NbV3C2(010) surface (Imma)
functional: r2SCAN+rVV10
work function: 3.59 eV

Fe3Pd4(001) surface (I4/mmm)
functional: RPBE
remark: on (001), next to Pd
E_a(H2(g) dissociative adsorption, RPBE): 0.46 eV
H2 dissociation TS energy (RPBE): 0.46 eV

BaSc2Te4 (Pnma)
functional: r2SCAN+rVV10
volume: 31.9 A^3/atom

BaAu2Zn2 (P4/nmm)
functional: r2SCAN+rVV10
ρ: 9.90 g/cm^3
decomposition energy ΔE_d (compound minus competing phases): 16 meV per atom
cohesive energy: 3.16 eV per atom
DOS at E_F: 0.39 per eV per atom

CdAlSbS (R3m)
functional: hybrid DFT (HSE06)
calculated VBM–CBM gap: 1.04 eV

YRh2 (P6_3/mmc)
functional: r2SCAN+rVV10
net magnetic moment μ: 0.00 Bohr magnetons per atom

Ba3LaS4 (P2/c), neutral S vacancy
functional: r2SCAN+rVV10
change in total supercell magnetisation on introducing a vacancy: 0.00 Bohr magnetons

Nb2Mn3Al(10-12) surface (P6_3/mmc)
functional: DFT (r2SCAN)
work function: 4.01 eV

BaAu4Sn12 (Im-3), neutral missing tin atom, Sn-rich
functional: DFT (r2SCAN)
formation energy E_f: 1.48 eV

Zn24InGa23O24N24 (Cm)
functional: DFT (r2SCAN)
E_form: -1.07 eV per atom

Sc3TcGa2 (Cmmm)
functional: DFT (r2SCAN)
E_form: -0.59 eV per atom

ZnZr8N4 (I4/m)
functional: DFT (r2SCAN)
E_form: -1.25 eV per atom

AgZn2GaSe4(001) surface (I-42m)
functional: r2SCAN+rVV10
surface energy γ: 0.60 J/m^2

B19 Mg0.5Cd0.5
functional: DFT (r2SCAN)
bulk modulus B: 51 GPa

IrGa15Bi8P8 (C2)
functional: r2SCAN+rVV10
bulk modulus B: 62 GPa

Ba24Pt3HfTi20O72 (P3m1)
functional: DFT (r2SCAN)
volume: 13.4 A^3/atom

Cu2Au3 (I4/mmm)
functional: DFT (r2SCAN)
bulk modulus B: 155 GPa

Y2CoGe6 (Cmmm)
functional: DFT (r2SCAN)
net magnetic moment μ: 0.00 Bohr magnetons per atom

CuAu-type LiBi(100) surface
functional: DFT (r2SCAN)
surface energy γ: 0.42 J/m^2

Nb5Mo (C2/m), (20-1) surface
functional: DFT (r2SCAN)
surface energy γ: 2.54 J/m^2

Mn2FeGeN (P4/mmm)
functional: DFT (r2SCAN)
net magnetic moment μ: 0.54 Bohr magnetons per atom

Sr3Ga2O6 (I4/mmm), element: Ga
functional: r2SCAN-L
mean ⁷¹Ga nuclear magnetic shielding: 1642 ppm
intersite spread of gallium-71 nuclear shielding constants: 0 ppm

Ca2V3O8 (C2/m)
functional: r2SCAN+U
ρ: 3.83 g/cm^3
decomposition energy ΔE_d (compound minus competing phases): 23 meV per atom

Ni2GaO4 (Fd-3m)
functional: DFT-PBEsol
net magnetic moment μ: 0.00 Bohr magnetons per atom